Computed values

| crystal | symmetry | system | method | remark | result |
|---|---|---|---|---|---|
| bare anatase TiO2 (001) slab | - | etch step *TiBr2 + HBr(g) → *TiBr2-Br + H (on 1 O), where Br is shared with Ti (HBr splitting its H-Br bond; once the site has reacted with 2 HBr), cell area 1.28 nm² | transition-state theory on ωB97M-V//r²SCAN+rVV10 | not checked against measurements; the reference surface relaxed to a lower form; the surface is metastable, as it has a lower form | log10 of the rate of crossing the barrier in s⁻¹ (from the gas at 1 Torr, per free site, 25 °C) -11.8; log10 of the rate of crossing the barrier in s⁻¹ (from the gas at 1 Torr, per free site, 250 °C) -5.7; log10 of the rate of crossing the barrier in s⁻¹ (from the gas at 1 Torr, per free site, 600 °C) -2.3; log10 of the rate constant of crossing the barrier in s⁻¹ (from the adsorbed state, 25 °C) -6.5; log10 of the rate constant of crossing the barrier in s⁻¹ (from the adsorbed state, 250 °C) 1.4; log10 of the rate constant of crossing the barrier in s⁻¹ (from the adsorbed state, 600 °C) 5.6 |
| amorphous In-Ga-Zn-O (In:Ga:Zn = 5:1:6) | - | Zn atom (bonded to 3 O and 1 H; to 4 O without the defect; 1.65 Å from the defect) at an O vacancy holding one H (charge -1; as H on metal; the missing O was bonded to 1 In and 2 Zn; nearest metals Zn at 1.9 Å, Zn at 2.0 Å, In at 2.4 Å, In at 2.7 Å and Zn at 2.8 Å) | LAK on r²SCAN geometries | such values missed their lab check; a learned potential made the glass; metals trap two of the electrons, and in HSE06 such forms are almost never as stable as charge +1 | quadrupole coupling C_Q of ⁶⁷Zn -11.1 MHz |
| AlOs | Pm-3m | vacancy-mediated Pt diffusion, substituting for Os, as a complex with a vacant Os site | PBEsol on r²SCAN geometries | the same calculation in r2SCAN missed its lab check; an upper bound | activation energy of diffusion at a fixed vacancy concentration 2.99 eV |
| tetragonal P4mm PbZr0.5Ti0.5O3(001) slab between two VN(001) contacts held at the same potential | - | 17 cation planes thick, ending in (Zr,Ti)O2, ordered alloy, rock-salt VN strained to fit the film, abrupt single-domain model | PBEsol on r²SCAN+rVV10 geometries | the same calculation in r2SCAN+rVV10 missed its lab check; sensitive to spin; carriers spilled into the film in r2SCAN+rVV10, so barriers and fields reflect a pinned band edge, not the interface; includes any change in the interface's bonding | change in the electron barrier on polarization switching (pointing away from the electrode minus toward it) 0.66 eV |
| amorphous In-Ga-Zn oxide (In:Ga:Zn = 3:2:1) | - | O atom (bonded to 2 In and 2 Ga at 1.94 to 2.29 Å), defect-free, quenched sample 5 | DFT-r2SCAN | such values missed their lab check; a learned potential made the glass | quadrupole coupling C_Q of ¹⁷O -2.22 MHz; field-gradient asymmetry η 0.55 |
| m-ZrO2 | - | Ni replacing Zr, q = 0, S = 1, approximate C1 symmetry | PBEsol on HSE06 geometries | a lower, rearranged state exists; not a gapped ground state in this method | net spin on all the Ni atoms 0.91 electrons; net spin on all the O atoms 1.09 electrons; net spin on all the Zr atoms -0.01 electrons |
| Ni(CH2CHCH2)2* dissociation to Ni(CH2CHCH2)(CH2CCH2)* + H* on Ni-terminated δ-Ni2Si(100) (cell axes ordered b < a < c) | - | - | RPBE//rev-vdW-DF2 | this method puts whole depositions too far uphill | reaction energy (each species adsorbed separately) 0.38 eV |
| Ta(110) with a terrace Cl density of 0.8 per nm² | - | etch step *Ta + *Cl → TaCl(g) (the Ta is an adatom, and takes Cl from the terrace), cell area 1.23 nm² | RPBE//r²SCAN+rVV10 | not checked against measurements; a higher saddle may lie on the way | activation barrier 0.60 eV; reverse barrier (from the adsorbed products) 0.32 eV |
| heterogeneous reaction ZrF4(gas) + 4 SiHCl3(gas) + 4 H2(gas) → ZrSi2(solid) + 2 SiF2(gas) + 12 HCl(gas) | - | - | rev-vdW-DF2 | this method missed its lab check, putting depositions too far uphill | electronic reaction energy 11.43 eV; reaction free energy with each gas at 1 bar (200 °C) 7.86 eV; reaction free energy with each gas at 1 bar (300 °C) 7.15 eV; reaction free energy with each gas at 1 bar (400 °C) 6.43 eV |
| H-covered Ge(111) with one adatom bound to each topmost Ge | - | etch step (*Ge)GeH3 + HCl(g) → *GeH + GeH3Cl(g) (HCl breaking the last Ge-Ge back bond), in-plane cell area of 1.25 nm² | HSE06-D3(BJ)//r²SCAN+rVV10 | its k-points omit Γ, so the gap may be too wide | lowest unoccupied level of the slab (after the step, with any gaseous product gone, relative to vacuum) -3.06 eV |
| Sn(N(CH3)2)3(SiH3) + SiH3N(CH3)2 product channel of the gas-phase Sn(N(CH3)2)4 + Si2H6 reaction | - | - | transition-state theory with Eckart tunneling on ωB97M-V//ωB97X-D3(BJ) | not checked against measurements | log10 of the rate constant in cm³ molecule⁻¹ s⁻¹ (100 °C, high-pressure limit) -27.6; log10 of the rate constant in cm³ molecule⁻¹ s⁻¹ (200 °C, high-pressure limit) -25.1; log10 of the rate constant in cm³ molecule⁻¹ s⁻¹ (300 °C, high-pressure limit) -23.4; log10 of the rate constant in cm³ molecule⁻¹ s⁻¹ (400 °C, high-pressure limit) -22.2 |
| the gas-phase ligand exchange HfH3F + AlH3 → HfH4 + AlH2F | - | - | ωB97M-V//ωB97X-D3(BJ) | not checked against measurements | reaction enthalpy at 298 K 65.0 kJ/mol; Gibbs energy of reaction at 100 °C and 1 bar 65.3 kJ/mol; Gibbs energy of reaction at 200 °C and 1 bar 65.4 kJ/mol; Gibbs energy of reaction at 300 °C and 1 bar 65.5 kJ/mol; Gibbs energy of reaction at 400 °C and 1 bar 65.6 kJ/mol |
| amorphous In-Ga-Zn-O (In:Ga:Zn = 1:4:1) | - | O atom (bonded to 3 Ga; to 2 Ga and 1 Zn without the defect; 3.90 Å from the defect) at an O vacancy (charge +2; the missing O was bonded to 2 Ga and 1 Zn; nearest metals Ga at 1.6 Å, Ga at 2.4 Å, Zn at 2.7 Å, Ga at 3.0 Å and Ga at 3.5 Å) | LAK on r²SCAN geometries | such values missed their lab check; a learned potential made the glass; includes a lasting rearrangement of the glass | quadrupole coupling C_Q of ¹⁷O 5.51 MHz |
| gaseous TeH(NiPr2) | - | name: (diisopropylamido)hydridotellurium | ωB97X-D3(BJ) | - | zero-point energy 5.518 eV |
| ordered Hf0.5Zr0.5O2 | Pc | defect pair of Al replacing Zr and W replacing Hf, polar orthorhombic phase, Hf and Zr in alternate (001) planes, charge -1, spin 1, about C1 symmetry, nucleus: Hf with 7 O at 2.05 to 2.25 Å, 3.53 Å from the atom with the most spin | DD-PBE0 on HSE06 geometries | - | net spin on the atom (in its Voronoi cell) 0.003 electrons |
| zinc blende Al0.75Sc0.25N with Ca on 8.33% of the cation sites and Zr on 8.33% of the cation sites | - | stress-free, one quasi-random Al28Sc12Zr4Ca4N48 cell | r²SCAN+rVV10 | - | effective coordination number of Zr 3.9; mean bond length of Zr 2.065 Å; effective coordination number of N 3.7; mean bond length of N 1.970 Å |
| gas-phase formation of ZrClF3 and BCl2F from ZrF4 and BCl3 via ligand exchange | - | - | ωB97X-D3(BJ) | - | reaction entropy at 298 K and 1 bar 20.5 J/(mol K); zero-point contribution to the reaction enthalpy 2.0 kJ/mol |
| the aqueous cleavage of the Si-O bond of Si(OH)2F-OH by H2F3⁻ | - | 3 further explicit waters, etchant at 1 mol/L, associative path | ωB97M-V/SMD//B3LYP-D4 | this method missed its lab check; the change with temperature is unreliable | Gibbs energy barrier at 80 °C (largest rise from the reactants or any minimum reached first) 39.9 kJ/mol; log10 of the Eyring rate per bond in s⁻¹ (80 °C, 1 mol/L of etchant) 7.0 |
| cubic BP | - | interstitial Ta, q = +1, no scattering by free electrons or holes | PBEsol (partly with r²SCAN force constants) + T-matrix and Boltzmann transport | the same calculation in r2SCAN missed its lab check on dopants that give free carriers; from a small supercell, whose images affect the defect strongly | lattice thermal conductivity at 300 K (1e17 defects/cm³) 483 W/(m K); lattice thermal conductivity at 300 K (1e18 defects/cm³) 412 W/(m K); lattice thermal conductivity at 300 K (1e19 defects/cm³) 232 W/(m K); lattice thermal conductivity at 300 K (1e20 defects/cm³) 74.8 W/(m K) |
| amorphous ternary oxide containing indium and gallium in a mole ratio of 1 to 2 | - | Ga atom (bonded to 4 O; 2.87 Å from the defect) at an O vacancy holding one H (charge -1; as H on metal; the missing O was bonded to 3 Ga; nearest metals Ga at 1.6 Å, In at 2.2 Å, Ga at 2.3 Å, Ga at 2.9 Å and Ga at 3.4 Å) | DFT-r2SCAN | such values missed their lab check; a learned potential made the glass; metals trap two of the electrons, and in HSE06 such forms are almost never as stable as charge +1; the sign means little, as η is near 1 | quadrupole coupling C_Q of ⁷¹Ga -14.8 MHz; field-gradient asymmetry η 0.99 |
| Si(110) surface with all other sites capped by H | - | band of the bend of SiH bonded to two Cl and Ge (the higher in wavenumber of 2 such; one mode per cell) at the reacting site after the step SiHCl3(g) → SiHCl2* + Cl* (at two bonded surface atoms (bare Ge and bare Ge)), simulation cell of 1.3 nm² | DFT-PBEsol | the product may have lower forms | harmonic wavenumber 741 cm-1 |
| elementary step SiH4* → SiH3* + H* on the Si termination of tetragonal MoSi2(112) at 4.8 nm⁻² Cl precoverage | - | A = 1.24 nm² | rev-vdW-DF2 | this method missed its lab check on clean surfaces' barriers; the saddle has no imaginary mode on a rigid slab; any barrier to entering the layer is left out | energy of the transition state relative to the gas-phase reactant 0.01 eV |
| amorphous ternary oxide containing gallium and zinc in a mole ratio of 1 to 2 | - | Ga atom (bonded to 4 O; 3.67 Å from the defect) at an O vacancy (charge +2; the missing O was bonded to 3 Zn; nearest metals Zn at 1.8 Å, Zn at 1.9 Å, Ga at 3.0 Å, Ga at 3.1 Å and Ga at 3.2 Å) | DFT-r2SCAN | such values missed their lab check; a learned potential made the glass; includes a lasting rearrangement of the glass; the sign means little, as η is near 1 | quadrupole coupling C_Q of ⁷¹Ga -20.1 MHz; field-gradient asymmetry η 0.98 |
| Si–N bond cleavage in the silicon nitride cluster model Si(OH)3-NH2 by F⁻ with NH4⁺ in aqueous solution | - | 3 additional explicit waters, 1 M preassociated etchant, second alternative path, associative mechanism | ωB97M-V/C-PCM//B3LYP-D4 | this method missed its lab check; ωB97M-V's Si-N barriers are far below those from measured etch rates | Gibbs energy barrier at 25 °C (largest rise from the reactants or any minimum reached first) 49.6 kJ/mol |